First-principles data

crystal	symmetry	system	functional	remark	largest on-site spin moment [μB]
CeCu2SiGe	I4mm, tetragonal	-	DFT-r2SCAN	-	0.831
NiPO3	C2/m, monoclinic	two-dimensional structure, 2 layers	rev-vdW-DF2	not the ground state	1.547
LaNdH6	R-3m, rhombohedral	-	DFT-PBE	-	2.934
CsCrAs2Te7	C2, monoclinic	-	SCAN	-	3.151